- Ca1 Ga1 Mn1 O5 Sr1 (C2): r2SCAN+U hole mass (at 2° from the normal to the bc plane) 2.2 m_e, hole mass (at 2° from c) 3.8 m_e, hole mass (along b) 3.9 m_e
- Br1 Mo1 O4 Sm1 (P-1): HSE06 hybrid DFT (remark: 4f levels left out) calculated least direct gap 3.25 eV
- Ac1 O6 Pu1 Zr1 (P-31c): r2SCAN meta-GGA nearest neighbours (Zr–O) 2.11 Å, nearest neighbours (Pu–O) 2.14 Å, nearest neighbours (Ac–O) 2.56 Å
- 21H-carborundum: r2SCAN meta-GGA energy above hull 0.0 meV/atom, cohesive energy 6.44 eV/atom, density 3.22 g/cm³ [experiment: SiC (moissanite (hexagonal), P63mc): density 3.2 g/cm³; SiC (phase not stated): cohesive energy 6.34 eV per atom]
- Ni15 Zn4 Zr1 (P4/mmm): r2SCAN meta-GGA nearest neighbours (Ni–Ni) 2.48 Å, nearest neighbours (Ni–Zn) 2.48 Å, nearest neighbours (Zr–Ni) 2.54 Å
- HfCoZnAl (F-43m): r2SCAN meta-GGA wavelength (dip in reflectance) 430 nm, reflectance (dip in reflectance) 46 %
- Ag4GaAl2 (P3m1): r2SCAN meta-GGA electrons per atom (filled shells, Al 3p) 2.4, band centre from the Fermi level (filled shells, Al 3p) -4.11 eV
- C3 S1 Ti4 (P6_3/mmc): r2SCAN meta-GGA shear modulus 166 GPa, Young's modulus 398 GPa, Poisson ratio 0.20, density 4.77 g/cm³, hydrostatic bulk modulus 219 GPa, universal anisotropy index 0.01
- Br6 Li1 Rb1 U1 (P-31c): r2SCAN+U sizes of spin moments (with spin-orbit coupling, U) 1.85 μB, net spin moment (with spin-orbit coupling) 1.90 μB per formula unit
- Fe2 Ge1 Mn2 Si1 V2 (P-4m2): r2SCAN meta-GGA volume 11 Å³ per atom
- Cu1 Pt1 Sc1 Y1 (Amm2): r2SCAN meta-GGA mean Bader charge (Y) 1.63 e, mean Bader charge (Sc) 1.58 e, mean Bader charge (Pt) -2.03 e, mean Bader charge (Cu) -1.18 e
- C1 Ga2 Zr6 (P2_1/c): r2SCAN meta-GGA nearest neighbours (Zr–C) 2.31 Å, nearest neighbours (Zr–Ga) 2.74 Å
- MnPd5Sb (P4/mmm): r2SCAN meta-GGA permittivity at 633 nm (ε1) -7.2, permittivity at 633 nm (ε2) 26
- Zn4AsNCl2 (I-4): r2SCAN shifted to the HSE06 gap calculated onset above band gap 0.14 eV, onset of direct absorption at 10 per μm 3.78 eV, direct absorption at 589 nm 0.00 per μm, efficiency of an ideal solar cell 0.5 μm thick by direct absorption 11.7 %
- Bi2 Eu1 Mn1 (I4/mmm): r2SCAN+rVV10 calculated band gap with spin-orbit coupling 0.00 eV
- CsW3Br3Cl4 (P-31c): r2SCAN+U+rVV10 electrons per atom (filled shells, Cl 3p) 5.3, band centre from the valence band top (filled shells, Cl 3p) -4.33 eV